## MoPt3Se8 (C2/m, No. 12)
BEEF-vdW results
remark: doubtful: it includes the strain energy of another functional's geometry
ΔEf: -0.27 eV atom⁻¹

## MgMn2Hg2Te5 (Cm, No. 8), using the MgCd2Hg2Te5 cell parameters
GGA-PBEsol results
maximum local spin moment: 4.254 μ_B

## V5InC2 (Immm)
BEEF-vdW results
density of states N(E) averaged over approximately EF ± 0.2 eV: 0.633 states/eV per atom

## Mo4C3 (R-3m, No. 166)
r²SCAN results
theoretical density: 8.716 g cm⁻³
average nearest-neighbor distance: 2.115 angstrom
cell parameter a: 3.096 angstrom
unit-cell edge length c: 28.91 angstrom
mean distance between the Mo site and its first-shell neighbors: 2.154 angstrom

## MnIr2Sn4 (R-3m, No. 166)
r²SCAN results
remark: not the ground state; doubtful: it relaxed to a cell whose proportions differ from the given one's by over 8%
elastic tensor component C13: 79.40 GPa
elastic tensor component C33: 92.90 GPa
elastic tensor component C44: 15.20 GPa
maximum local spin moment: 4.086 μ_B
VRH Poisson's ratio: 0.406
polycrystalline longitudinal sound velocity: 3.427 km/s

## C6H4BrNO (P21/c, No. 14)
LDA results
remark: doubtful
electron effective mass m*: 7.40 m0

## TaMoCo2 (P21/m)
MACE-MPA-0 (machine-learned potential) results
ΔEf: -0.08 eV atom⁻¹

## antifluorite Mg2Si, uniaxial strain ε = +2.4% along [111]
GGA-PBEsol results
E_strain: 3.737 meV atom⁻¹
longitudinal stress in uniaxial tension (+) or compression (−): 2.461 GPa